Relaxed structures from a DFT study of Al(CH3)3 adsorbed on Al-terminated θ-CuAl2(001) precovered with 1.1 iPr-amd per nm²

They can include metastable forms and reference structures, such as a clean host or a free molecule. Learned potentials proposed many of the starting structures, and made any amorphous part.

A slab (Al81C19Cu30H43N4), relaxed in rev-vdW-DF2 with the first 60 atoms held:
177
Lattice="13.5152 0 0 0 13.5152 0 0 0 27.5" pbc="T T F"
Al 2.275 0.068 6
Al 5.474 0.428 6
Al 13.447 2.275 6
Al 3.131 2.635 6
Al 7.681 2.771 6
Al 10.88 3.131 6
Al 5.338 4.978 6
Al 8.537 5.338 6
Al 13.087 5.474 6
Al 2.771 5.834 6
Al 10.744 7.681 6
Al 0.428 8.041 6
Al 4.978 8.177 6
Al 8.177 8.537 6
Al 2.635 10.384 6
Al 5.834 10.744 6
Al 10.384 10.88 6
Al 0.068 11.24 6
Al 8.041 13.087 6
Al 11.24 13.447 6
Cu 0 0 7.218
Cu 9.461 1.352 7.218
Cu 5.406 2.703 7.218
Cu 1.352 4.055 7.218
Cu 10.812 5.406 7.218
Cu 6.758 6.758 7.218
Cu 2.703 8.109 7.218
Cu 12.164 9.461 7.218
Cu 8.109 10.812 7.218
Cu 4.055 12.164 7.218
Al 3.987 0.924 8.435
Al 7.186 1.284 8.435
Al 11.736 1.419 8.435
Al 1.419 1.779 8.435
Al 9.393 3.627 8.435
Al 12.591 3.987 8.435
Al 3.627 4.122 8.435
Al 6.826 4.482 8.435
Al 1.284 6.33 8.435
Al 4.482 6.69 8.435
Al 9.033 6.826 8.435
Al 12.232 7.186 8.435
Al 6.69 9.033 8.435
Al 9.889 9.393 8.435
Al 0.924 9.529 8.435
Al 4.122 9.889 8.435
Al 12.096 11.736 8.435
Al 1.779 12.096 8.435
Al 6.33 12.232 8.435
Al 9.529 12.591 8.435
Cu 0 0 9.653
Cu 9.461 1.352 9.653
Cu 5.406 2.703 9.653
Cu 1.352 4.055 9.653
Cu 10.812 5.406 9.653
Cu 6.758 6.758 9.653
Cu 2.703 8.109 9.653
Cu 12.164 9.461 9.653
Cu 8.109 10.812 9.653
Cu 4.055 12.164 9.653
Al 2.306 0.101 10.762
Al 5.496 0.429 10.822
Al 13.448 2.282 10.783
Al 3.168 2.63 10.838
Al 7.702 2.777 10.826
Al 10.891 3.125 10.816
Al 5.331 4.956 10.805
Al 8.521 5.31 10.803
Al 13.097 5.519 10.769
Al 2.804 5.814 10.773
Al 10.723 7.684 10.803
Al 8.184 8.522 10.809
Al 2.597 10.38 10.777
Al 5.817 10.684 10.779
Al 10.41 10.873 10.786
Al 0.069 11.213 10.84
Al 8.062 13.082 10.837
Al 11.244 13.398 10.78
Al 0.44 8.071 10.868
Al 4.944 8.132 10.896
Cu 5.423 2.67 12.14
Cu 1.444 4.017 12.133
Cu 10.768 5.358 12.142
Cu 6.712 6.743 12.142
Cu 12.189 9.451 12.124
Cu 8.141 10.788 12.113
Cu 4.082 12.201 12.111
Cu 13.513 13.447 12.111
Cu 9.51 1.326 12.157
Cu 2.669 8.094 12.197
Al 1.563 1.654 12.939
Al 11.849 1.487 12.982
Al 12.659 3.988 13.03
Al 6.985 4.425 13.005
Al 1.171 6.294 13.001
Al 1.801 11.961 12.96
Al 6.388 12.235 13.01
Al 9.822 12.458 13.003
Al 7.216 1.199 13.062
Al 4.345 6.283 13.051
Al 9.021 6.889 13.056
Al 12.202 7.148 13.077
Al 6.622 9.054 13.078
Al 9.914 9.363 13.101
Al 4.121 9.903 13.082
Al 4.133 0.864 13.349
Al 9.592 3.502 13.348
Al 0.859 9.48 13.386
Al 12.357 11.572 13.403
Al 3.607 3.679 13.516
H 4.94 12.56 15.058
H 11.793 13.251 15.112
H 10.968 3.154 15.238
H 1.396 7.666 15.209
N 4.203 0.931 15.302
H 2.326 4.873 15.278
N 0.524 9.508 15.327
N 12.792 11.482 15.305
N 3.376 3.115 15.386
Al 8.188 4.444 15.45
C 9.914 3.174 15.566
H 9.593 2.136 15.746
H 0.711 3.086 15.686
H 0.546 0.334 15.761
H 2.642 12.249 15.766
H 9.735 6.573 15.874
H 3.156 9.172 15.9
C 4.613 13.159 15.932
C 3.758 1.982 16.009
H 8.02 7.014 16.035
C 1.152 8.361 16.037
C 13.415 10.501 15.98
C 12.235 12.696 15.967
H 6.532 2.526 16.079
C 2.557 4.147 16.086
C 8.749 6.204 16.2
H 6.664 0.241 16.325
H 10.345 11.731 16.438
C 13.289 0.143 16.523
C 1.182 3.624 16.524
H 9.98 3.688 16.547
H 12.738 7.449 16.455
C 3.453 12.337 16.509
C 6.901 3.439 16.57
H 4.175 5.468 16.67
C 2.511 8.701 16.659
H 3.818 11.322 16.726
H 12.804 1.104 16.76
H 6.027 4.064 16.806
H 0.526 4.468 16.785
C 5.851 13.216 16.832
C 0.206 7.559 16.939
C 11.038 12.454 16.895
H 3.012 7.782 16.991
H 6.197 12.186 17.015
H 10.494 13.403 17.028
C 3.306 4.975 17.135
H 0.619 6.551 17.08
H 8.81 6.047 17.295
H 1.208 2.947 17.389
H 3.021 12.74 17.436
H 0.274 13.306 17.438
C 3.749 1.912 17.519
H 7.376 3.147 17.525
H 2.637 5.757 17.52
H 2.449 9.38 17.521
C 13.375 10.511 17.492
H 5.676 0.174 17.807
H 12.455 10.017 17.837
H 3.676 0.889 17.884
H 4.698 2.336 17.884
H 0.06 7.992 17.935
H 0.711 9.988 17.929
H 13.369 11.529 17.883
H 11.315 12.091 17.893
H 2.935 2.486 17.96
H 3.662 4.397 17.995

A slab (Al81C19Cu30H43N4), relaxed in rev-vdW-DF2 with the first 60 atoms held:
177
Lattice="13.5152 0 0 0 13.5152 0 0 0 27.5" pbc="T T F"
Al 2.275 0.068 6
Al 5.474 0.428 6
Al 13.447 2.275 6
Al 3.131 2.635 6
Al 7.681 2.771 6
Al 10.88 3.131 6
Al 5.338 4.978 6
Al 8.537 5.338 6
Al 13.087 5.474 6
Al 2.771 5.834 6
Al 10.744 7.681 6
Al 0.428 8.041 6
Al 4.978 8.177 6
Al 8.177 8.537 6
Al 2.635 10.384 6
Al 5.834 10.744 6
Al 10.384 10.88 6
Al 0.068 11.24 6
Al 8.041 13.087 6
Al 11.24 13.447 6
Cu 0 0 7.218
Cu 9.461 1.352 7.218
Cu 5.406 2.703 7.218
Cu 1.352 4.055 7.218
Cu 10.812 5.406 7.218
Cu 6.758 6.758 7.218
Cu 2.703 8.109 7.218
Cu 12.164 9.461 7.218
Cu 8.109 10.812 7.218
Cu 4.055 12.164 7.218
Al 3.987 0.924 8.435
Al 7.186 1.284 8.435
Al 11.736 1.419 8.435
Al 1.419 1.779 8.435
Al 9.393 3.627 8.435
Al 12.591 3.987 8.435
Al 3.627 4.122 8.435
Al 6.826 4.482 8.435
Al 1.284 6.33 8.435
Al 4.482 6.69 8.435
Al 9.033 6.826 8.435
Al 12.232 7.186 8.435
Al 6.69 9.033 8.435
Al 9.889 9.393 8.435
Al 0.924 9.529 8.435
Al 4.122 9.889 8.435
Al 12.096 11.736 8.435
Al 1.779 12.096 8.435
Al 6.33 12.232 8.435
Al 9.529 12.591 8.435
Cu 0 0 9.653
Cu 9.461 1.352 9.653
Cu 5.406 2.703 9.653
Cu 1.352 4.055 9.653
Cu 10.812 5.406 9.653
Cu 6.758 6.758 9.653
Cu 2.703 8.109 9.653
Cu 12.164 9.461 9.653
Cu 8.109 10.812 9.653
Cu 4.055 12.164 9.653
Al 2.274 0.079 10.807
Al 5.54 0.423 10.755
Al 13.427 2.293 10.796
Al 3.137 2.615 10.802
Al 7.696 2.754 10.837
Al 10.907 3.137 10.769
Al 5.323 4.979 10.81
Al 8.541 5.303 10.774
Al 13.087 5.471 10.842
Al 2.782 5.816 10.795
Al 10.761 7.685 10.841
Al 0.402 8.008 10.777
Al 4.997 8.214 10.804
Al 8.191 8.543 10.815
Al 2.589 10.4 10.797
Al 5.845 10.745 10.827
Al 10.381 10.926 10.753
Al 11.223 13.47 10.819
Al 0.032 11.247 10.886
Al 8.079 13.098 10.854
Cu 9.473 1.371 12.127
Cu 5.469 2.69 12.146
Cu 1.314 4.046 12.133
Cu 10.859 5.437 12.112
Cu 6.74 6.805 12.139
Cu 2.718 8.11 12.085
Cu 4.046 12.169 12.096
Cu 13.462 0.004 12.163
Cu 12.162 9.444 12.178
Cu 8.092 10.856 12.196
Al 1.512 1.737 13.029
Al 11.811 1.727 13.016
Al 6.986 4.496 12.989
Al 1.187 6.408 12.969
Al 4.435 6.585 13.036
Al 9.045 6.838 13.026
Al 9.861 9.349 12.998
Al 4.243 9.857 12.961
Al 11.693 11.848 12.998
Al 6.335 12.45 12.979
Al 4.012 0.918 13.073
Al 9.484 3.653 13.102
Al 3.617 4.105 13.079
Al 0.953 9.527 13.088
Al 1.759 12.04 13.088
Al 6.831 8.989 13.339
Al 7.288 1.443 13.373
Al 12.627 4.292 13.425
Al 12.147 7.19 13.388
Al 9.186 12.839 13.516
H 6.033 2.942 15.045
H 0.344 2.942 15.078
N 7.454 1.506 15.316
N 12.948 4.754 15.305
N 12.055 6.91 15.33
H 10.914 8.604 15.284
H 8.127 8.937 15.366
N 8.924 13.201 15.436
Al 5.18 9.535 15.46
H 10.081 11.517 15.454
H 7.062 7.525 15.614
C 7.096 8.624 15.598
H 11.618 13.329 15.818
C 6.528 2.503 15.933
C 0.137 3.607 15.944
H 2.081 4.594 15.902
H 6.068 11.99 15.852
C 8.189 0.644 16.035
C 12.64 5.878 15.967
H 4.12 7.176 15.958
H 13.142 9.337 15.994
H 8.099 4.011 16.068
C 11.417 8.021 16.083
H 4.929 1.049 16.206
H 2.929 8.468 16.211
H 4.329 11.876 16.176
C 9.775 12.258 16.22
H 11.805 2.534 16.305
C 3.992 8.204 16.341
C 5.288 11.343 16.289
H 9.597 6.89 16.391
C 1.524 3.885 16.535
H 2.09 2.94 16.55
C 7.204 3.698 16.626
H 6.5 4.546 16.633
H 6.973 8.963 16.648
C 5.377 1.899 16.745
C 12.383 9.022 16.728
C 11.085 12.902 16.683
C 12.736 2.771 16.843
H 4.598 2.666 16.879
C 10.271 7.534 16.978
H 11.823 9.92 17.029
H 8.056 11.149 16.977
H 13.237 1.823 17.094
H 11.74 12.146 17.142
H 9.682 8.389 17.34
C 9.07 11.425 17.3
H 10.936 0.192 17.416
C 13.081 6.03 17.405
H 0.597 6.423 17.405
H 4.202 8.179 17.426
H 5.492 11.26 17.373
C 8.149 0.723 17.543
H 9.64 10.498 17.452
H 1.503 4.273 17.562
H 12.903 8.644 17.617
H 5.677 1.552 17.743
H 7.489 3.51 17.671
H 12.47 3.27 17.786
H 7.411 0.005 17.932
H 7.864 1.717 17.882
H 13.081 5.081 17.942
H 10.598 6.964 17.858
H 9.118 0.483 17.985
H 12.466 6.734 17.96
H 9.002 11.922 18.276

A slab (Al81C19Cu30H43N4), relaxed in rev-vdW-DF2 with the first 60 atoms held:
177
Lattice="13.5152 0 0 0 13.5152 0 0 0 27.5" pbc="T T F"
Al 2.275 0.068 6
Al 5.474 0.428 6
Al 13.447 2.275 6
Al 3.131 2.635 6
Al 7.681 2.771 6
Al 10.88 3.131 6
Al 5.338 4.978 6
Al 8.537 5.338 6
Al 13.087 5.474 6
Al 2.771 5.834 6
Al 10.744 7.681 6
Al 0.428 8.041 6
Al 4.978 8.177 6
Al 8.177 8.537 6
Al 2.635 10.384 6
Al 5.834 10.744 6
Al 10.384 10.88 6
Al 0.068 11.24 6
Al 8.041 13.087 6
Al 11.24 13.447 6
Cu 0 0 7.218
Cu 9.461 1.352 7.218
Cu 5.406 2.703 7.218
Cu 1.352 4.055 7.218
Cu 10.812 5.406 7.218
Cu 6.758 6.758 7.218
Cu 2.703 8.109 7.218
Cu 12.164 9.461 7.218
Cu 8.109 10.812 7.218
Cu 4.055 12.164 7.218
Al 3.987 0.924 8.435
Al 7.186 1.284 8.435
Al 11.736 1.419 8.435
Al 1.419 1.779 8.435
Al 9.393 3.627 8.435
Al 12.591 3.987 8.435
Al 3.627 4.122 8.435
Al 6.826 4.482 8.435
Al 1.284 6.33 8.435
Al 4.482 6.69 8.435
Al 9.033 6.826 8.435
Al 12.232 7.186 8.435
Al 6.69 9.033 8.435
Al 9.889 9.393 8.435
Al 0.924 9.529 8.435
Al 4.122 9.889 8.435
Al 12.096 11.736 8.435
Al 1.779 12.096 8.435
Al 6.33 12.232 8.435
Al 9.529 12.591 8.435
Cu 0 0 9.653
Cu 9.461 1.352 9.653
Cu 5.406 2.703 9.653
Cu 1.352 4.055 9.653
Cu 10.812 5.406 9.653
Cu 6.758 6.758 9.653
Cu 2.703 8.109 9.653
Cu 12.164 9.461 9.653
Cu 8.109 10.812 9.653
Cu 4.055 12.164 9.653
Al 2.24 0.066 10.818
Al 5.489 0.429 10.81
Al 13.391 2.265 10.762
Al 3.116 2.639 10.837
Al 7.685 2.787 10.821
Al 10.877 3.122 10.79
Al 5.295 4.974 10.817
Al 8.55 5.317 10.798
Al 13.076 5.497 10.819
Al 2.771 5.829 10.794
Al 10.778 7.673 10.848
Al 0.418 8.039 10.829
Al 4.969 8.167 10.825
Al 8.225 8.536 10.788
Al 2.585 10.373 10.771
Al 5.826 10.704 10.785
Al 10.399 10.928 10.765
Al 0.063 11.219 10.776
Al 8.06 13.091 10.837
Al 11.226 13.456 10.854
Cu 9.482 1.337 12.131
Cu 1.292 4.037 12.111
Cu 6.742 6.769 12.119
Cu 2.658 8.124 12.124
Cu 12.182 9.426 12.113
Cu 8.137 10.873 12.139
Cu 3.99 12.129 12.121
Cu 13.467 13.48 12.127
Cu 10.859 5.438 12.17
Cu 5.337 2.719 12.281
Al 3.798 0.857 13.022
Al 7.193 1.209 13.03
Al 1.363 1.759 13.021
Al 12.468 3.679 13.014
Al 6.958 4.494 13.029
Al 1.136 6.333 12.978
Al 4.414 6.57 13.022
Al 9.038 6.936 13.007
Al 4.182 9.847 13.036
Al 11.962 11.702 12.996
Al 1.636 11.763 13.002
Al 6.289 12.274 13.001
Al 9.421 3.619 13.109
Al 6.689 9.061 13.076
Al 9.893 9.44 13.066
Al 3.458 4.127 13.291
Al 11.587 1.127 13.446
Al 12.141 7.266 13.378
Al 9.455 12.664 13.375
Al 0.755 9.226 13.451
Al 4.979 2.567 14.923
H 13.463 1.068 15.082
H 2.636 9.08 15.077
H 2.294 4.17 15.241
H 10.571 6.222 15.152
H 7.749 11.841 15.166
N 11.504 0.554 15.324
N 12.153 7.496 15.328
N 0.649 8.691 15.334
N 9.475 12.914 15.322
H 4.595 13.363 15.385
C 3.334 3.884 15.493
H 3.176 0.822 15.834
C 4.275 0.835 15.754
H 6.513 4.461 15.922
H 9.573 8.272 15.945
C 12.818 0.852 15.961
H 7.365 2.91 16.012
H 3.816 4.76 15.95
C 11.078 6.716 16.005
C 13.171 8.065 15.994
C 1.983 8.935 15.964
C 8.349 12.229 16.013
C 10.519 13.435 15.985
H 7.109 0.485 16.097
C 6.372 3.381 16.097
H 2.36 6.797 16.143
H 1.798 11.087 16.113
H 13.333 12.258 16.069
H 12.391 2.954 16.186
H 3.187 3.113 16.274
H 9.565 10.454 16.32
H 12.478 5.114 16.464
C 13.512 13.183 16.64
H 1.083 13.365 16.645
C 9.99 7.56 16.67
C 2.599 7.728 16.68
H 3.695 7.839 16.68
C 2.109 10.244 16.745
H 4.685 0.923 16.78
C 12.844 2.146 16.775
H 7.874 10.289 16.84
C 8.733 10.977 16.813
C 7.405 13.173 16.757
H 10.786 4.773 16.894
C 11.562 5.554 16.883
H 0.374 2.423 16.991
H 9.172 6.899 17
H 3.165 10.401 17.017
H 6.493 12.625 17.041
H 6.029 3.261 17.142
C 13.221 7.986 17.503
H 10.34 8.123 17.548
C 10.626 13.253 17.482
H 7.832 0.089 17.674
H 12.311 2.08 17.735
H 2.28 7.625 17.726
H 1.517 10.269 17.672
H 11.07 12.274 17.714
H 13.204 13.023 17.681
H 0.136 7.03 17.834
H 11.246 0.512 17.935
H 11.754 5.841 17.926
H 12.217 8.062 17.928
H 0.312 8.793 17.917
H 9.02 11.188 17.852
H 9.644 13.289 17.955

A slab (Al81C19Cu30H43N4), relaxed in rev-vdW-DF2 with the first 60 atoms held:
177
Lattice="13.5152 0 0 0 13.5152 0 0 0 27.5" pbc="T T F"
Al 2.275 0.068 6
Al 5.474 0.428 6
Al 13.447 2.275 6
Al 3.131 2.635 6
Al 7.681 2.771 6
Al 10.88 3.131 6
Al 5.338 4.978 6
Al 8.537 5.338 6
Al 13.087 5.474 6
Al 2.771 5.834 6
Al 10.744 7.681 6
Al 0.428 8.041 6
Al 4.978 8.177 6
Al 8.177 8.537 6
Al 2.635 10.384 6
Al 5.834 10.744 6
Al 10.384 10.88 6
Al 0.068 11.24 6
Al 8.041 13.087 6
Al 11.24 13.447 6
Cu 0 0 7.218
Cu 9.461 1.352 7.218
Cu 5.406 2.703 7.218
Cu 1.352 4.055 7.218
Cu 10.812 5.406 7.218
Cu 6.758 6.758 7.218
Cu 2.703 8.109 7.218
Cu 12.164 9.461 7.218
Cu 8.109 10.812 7.218
Cu 4.055 12.164 7.218
Al 3.987 0.924 8.435
Al 7.186 1.284 8.435
Al 11.736 1.419 8.435
Al 1.419 1.779 8.435
Al 9.393 3.627 8.435
Al 12.591 3.987 8.435
Al 3.627 4.122 8.435
Al 6.826 4.482 8.435
Al 1.284 6.33 8.435
Al 4.482 6.69 8.435
Al 9.033 6.826 8.435
Al 12.232 7.186 8.435
Al 6.69 9.033 8.435
Al 9.889 9.393 8.435
Al 0.924 9.529 8.435
Al 4.122 9.889 8.435
Al 12.096 11.736 8.435
Al 1.779 12.096 8.435
Al 6.33 12.232 8.435
Al 9.529 12.591 8.435
Cu 0 0 9.653
Cu 9.461 1.352 9.653
Cu 5.406 2.703 9.653
Cu 1.352 4.055 9.653
Cu 10.812 5.406 9.653
Cu 6.758 6.758 9.653
Cu 2.703 8.109 9.653
Cu 12.164 9.461 9.653
Cu 8.109 10.812 9.653
Cu 4.055 12.164 9.653
Al 8.514 5.319 10.747
Al 2.27 0.036 10.824
Al 5.474 0.42 10.805
Al 13.38 2.296 10.767
Al 3.13 2.606 10.809
Al 7.66 2.791 10.768
Al 5.346 4.944 10.826
Al 13.087 5.512 10.781
Al 2.814 5.797 10.758
Al 4.987 8.144 10.827
Al 8.222 8.527 10.765
Al 2.603 10.359 10.796
Al 5.829 10.696 10.795
Al 10.4 10.916 10.807
Al 0.083 11.211 10.781
Al 8.007 13.114 10.791
Al 11.223 13.455 10.819
Al 10.842 3.171 10.897
Al 10.794 7.676 10.873
Al 0.419 8.042 10.863
Cu 9.441 1.426 12.148
Cu 5.359 2.698 12.134
Cu 1.384 4.014 12.103
Cu 2.687 8.092 12.116
Cu 8.098 10.838 12.108
Cu 4.022 12.1 12.129
Cu 13.494 13.469 12.122
Cu 10.799 5.442 12.202
Cu 6.717 6.647 12.166
Cu 12.186 9.452 12.159
Al 1.462 1.691 12.951
Al 8.91 3.813 12.997
Al 1.169 6.292 12.961
Al 4.352 6.471 12.972
Al 9.008 6.941 12.979
Al 9.858 9.398 13.048
Al 4.249 9.807 13.016
Al 1.669 11.78 13.016
Al 9.54 12.631 13.044
Al 3.946 0.86 13.061
Al 7.153 1.272 13.082
Al 11.769 1.496 13.076
Al 12.605 3.996 13.094
Al 6.741 8.978 13.089
Al 12.052 11.736 13.093
Al 6.319 12.288 13.059
Al 3.522 3.903 13.381
Al 12.201 7.248 13.409
Al 0.827 9.241 13.432
Al 6.279 4.469 13.63
H 1.633 2.977 14.966
H 2.811 9.145 14.971
N 3.521 3.658 15.319
H 8.209 5.851 15.277
H 10.393 6.84 15.278
N 12.296 7.577 15.348
N 0.87 8.61 15.289
N 5.754 4.365 15.563
Al 10.81 12.667 15.607
H 10.477 1.809 15.762
H 8.351 3.328 15.821
H 2.858 6.821 15.825
H 8.669 11.085 15.822
H 12.207 1.414 15.94
C 2.228 3.173 15.881
H 1.243 5.104 15.949
H 6.843 6.806 15.914
C 2.212 8.9 15.874
H 12.29 10.439 15.873
H 8.174 12.788 15.934
H 2.946 1.125 16.045
C 13.397 8.023 15.982
H 13.288 11.903 16.03
C 11.184 1.051 16.135
C 4.574 3.968 16.089
C 11.088 7.127 16.091
H 10.118 9.065 16.091
C 7.552 5.998 16.15
H 1.837 11.015 16.188
C 12.293 11.478 16.235
C 8.979 12.078 16.184
H 11.813 5.091 16.313
C 6.827 4.714 16.537
C 2.954 7.703 16.478
H 4.025 7.954 16.54
H 1.27 1.37 16.583
C 2.28 1.811 16.591
C 1.398 4.235 16.609
C 7.79 3.541 16.745
C 2.287 10.17 16.728
H 0.408 3.814 16.845
C 10.384 8.28 16.816
C 11.261 5.838 16.906
H 3.346 10.408 16.914
H 7.249 2.624 17.025
H 8.18 6.319 16.992
H 10.271 5.413 17.123
H 11.068 1.025 17.239
H 9.453 7.927 17.282
H 12.178 11.438 17.337
H 9.032 12.025 17.29
H 8.517 3.77 17.54
H 1.848 4.591 17.547
H 6.364 4.939 17.503
H 2.617 7.433 17.488
C 0.046 7.806 17.469
H 2.608 1.851 17.638
C 4.432 3.907 17.598
H 10.991 8.754 17.599
H 0.427 6.79 17.655
H 1.784 10.087 17.702
H 3.484 3.472 17.897
H 11.779 5.974 17.864
H 0.744 8.522 17.903
H 4.477 4.921 18.027
H 12.612 7.901 17.998
H 5.233 3.311 18.055

A slab (Al81C19Cu30H43N4), relaxed in rev-vdW-DF2 with the first 60 atoms held:
177
Lattice="13.5152 0 0 0 13.5152 0 0 0 27.5" pbc="T T F"
Al 2.275 0.068 6
Al 5.474 0.428 6
Al 13.447 2.275 6
Al 3.131 2.635 6
Al 7.681 2.771 6
Al 10.88 3.131 6
Al 5.338 4.978 6
Al 8.537 5.338 6
Al 13.087 5.474 6
Al 2.771 5.834 6
Al 10.744 7.681 6
Al 0.428 8.041 6
Al 4.978 8.177 6
Al 8.177 8.537 6
Al 2.635 10.384 6
Al 5.834 10.744 6
Al 10.384 10.88 6
Al 0.068 11.24 6
Al 8.041 13.087 6
Al 11.24 13.447 6
Cu 0 0 7.218
Cu 9.461 1.352 7.218
Cu 5.406 2.703 7.218
Cu 1.352 4.055 7.218
Cu 10.812 5.406 7.218
Cu 6.758 6.758 7.218
Cu 2.703 8.109 7.218
Cu 12.164 9.461 7.218
Cu 8.109 10.812 7.218
Cu 4.055 12.164 7.218
Al 3.987 0.924 8.435
Al 7.186 1.284 8.435
Al 11.736 1.419 8.435
Al 1.419 1.779 8.435
Al 9.393 3.627 8.435
Al 12.591 3.987 8.435
Al 3.627 4.122 8.435
Al 6.826 4.482 8.435
Al 1.284 6.33 8.435
Al 4.482 6.69 8.435
Al 9.033 6.826 8.435
Al 12.232 7.186 8.435
Al 6.69 9.033 8.435
Al 9.889 9.393 8.435
Al 0.924 9.529 8.435
Al 4.122 9.889 8.435
Al 12.096 11.736 8.435
Al 1.779 12.096 8.435
Al 6.33 12.232 8.435
Al 9.529 12.591 8.435
Cu 0 0 9.653
Cu 9.461 1.352 9.653
Cu 5.406 2.703 9.653
Cu 1.352 4.055 9.653
Cu 10.812 5.406 9.653
Cu 6.758 6.758 9.653
Cu 2.703 8.109 9.653
Cu 12.164 9.461 9.653
Cu 8.109 10.812 9.653
Cu 4.055 12.164 9.653
Al 2.254 0.066 10.839
Al 5.485 0.438 10.816
Al 3.114 2.589 10.775
Al 10.945 3.1 10.754
Al 5.322 4.975 10.833
Al 8.529 5.286 10.786
Al 13.125 5.508 10.794
Al 2.773 5.828 10.811
Al 10.748 7.691 10.817
Al 0.435 8.062 10.84
Al 4.996 8.243 10.766
Al 8.202 8.537 10.8
Al 2.597 10.424 10.764
Al 5.839 10.778 10.823
Al 10.376 10.904 10.784
Al 0.063 11.259 10.807
Al 8.024 13.098 10.832
Al 11.215 13.41 10.755
Al 13.499 2.249 10.865
Al 7.667 2.724 10.869
Cu 9.429 1.325 12.101
Cu 10.838 5.429 12.102
Cu 6.767 6.766 12.117
Cu 2.68 8.154 12.11
Cu 12.182 9.487 12.141
Cu 8.122 10.86 12.135
Cu 4 12.204 12.142
Cu 13.508 13.506 12.12
Cu 5.468 2.67 12.223
Cu 1.362 3.978 12.2
Al 3.779 1.041 13.013
Al 11.68 1.399 13.014
Al 9.46 3.619 13.044
Al 12.536 3.896 12.994
Al 6.972 4.474 13.042
Al 4.479 6.723 13
Al 12.37 7.163 13.042
Al 9.878 9.341 13.032
Al 1.016 9.835 12.998
Al 4.179 9.906 13.014
Al 11.854 11.822 12.981
Al 6.325 12.42 13.012
Al 3.654 4.173 13.062
Al 9.054 6.854 13.072
Al 6.659 9.073 13.058
Al 1.343 6.313 13.154
Al 1.796 12.4 13.419
Al 9.331 12.718 13.378
Al 7.349 1.353 13.496
Al 1.203 1.727 13.507
H 9.619 10.88 15.027
H 2.918 11.022 15.122
H 13.133 2.977 15.275
N 1.863 12.757 15.338
N 9.03 12.811 15.297
N 0.822 1.336 15.415
N 7.795 1.279 15.425
H 6.428 2.796 15.474
Al 3.458 5.989 15.464
H 0.697 5.939 15.742
H 1.316 7.611 15.663
H 4.45 8.45 15.793
H 11.676 1.079 15.89
H 3.642 3.311 15.902
H 8.626 3.834 15.927
C 1.574 6.574 15.927
H 5.765 7.258 15.903
C 9.474 11.529 15.919
H 4.527 12.66 15.859
C 1.271 0.229 16.033
C 8.485 0.291 16.017
C 2.618 11.647 15.99
H 11.571 12.12 16
C 13.454 2.32 16.108
C 4.699 7.429 16.123
C 7.088 2.321 16.226
H 5.105 4.256 16.246
H 7.426 10.861 16.211
C 4.005 4.27 16.305
H 0.824 10.486 16.414
C 12.143 1.737 16.643
H 1.528 3.709 16.603
H 11.228 10.494 16.632
C 10.855 11.53 16.593
C 3.945 12.096 16.606
C 7.991 3.449 16.74
C 8.395 10.807 16.731
H 11.439 2.562 16.841
H 8.667 9.744 16.823
H 2.347 9.723 16.922
C 1.808 10.682 16.867
H 4.532 11.21 16.896
H 5.67 0.838 16.961
H 1.731 6.558 17.029
C 0.641 3.273 17.078
H 7.366 4.281 17.1
H 4.581 7.395 17.225
C 6.136 1.774 17.302
H 13.467 4.096 17.326
H 3.735 4.301 17.378
C 1.085 0.054 17.524
C 8.67 0.278 17.518
H 5.335 2.502 17.475
H 3.825 12.728 17.498
H 12.258 1.163 17.573
H 8.642 3.144 17.572
H 10.851 11.912 17.624
H 8.276 11.205 17.747
H 0.281 12.842 17.712
H 9.587 13.265 17.783
H 8.741 1.292 17.916
H 1.659 11.036 17.895
H 0.83 0.986 18.023
H 0.956 2.814 18.026
H 1.995 13.179 17.987
H 7.83 13.294 18.019
H 6.627 1.592 18.266
